compound, symmetry, theory, ρ_calc [g/cm^3], E_compound − E_competing phases [meV/atom]
FrCs2Bi, #225, r²SCAN+rVV10, 5.78, -4